DFT results

Compound; Case; Method; Result
antipolar o-Hf0.5Zr0.5O2 (Pbca) with 12.5% Yb cation substitution compensated by 3.12% vacancies on the O sublattice; zero external stress, random alloy modelled by one Hf14Zr14Yb4O62 SQS; r²SCAN+rVV10; "mean Bader charge of Yb 2.22 e; mean Bader charge of Hf 2.72 e; mean Bader charge of Zr 2.68 e; mean Bader charge of O -1.36 e"
antipolar o-ZrO2 (Pbca) with 6.25% Yb cation substitution compensated by 1.56% vacancies on the O sublattice; zero external stress, random alloy modelled by one Zr30Yb2O63 SQS; r²SCAN+rVV10; "mean Bader charge of Yb 2.20 e; mean Bader charge of Zr 2.69 e; mean Bader charge of O -1.35 e"